* Be1 Cd1 Hg1 Se3 [P3m1]: mTASK harmonic mean of the directional hole effective masses 0.350 m0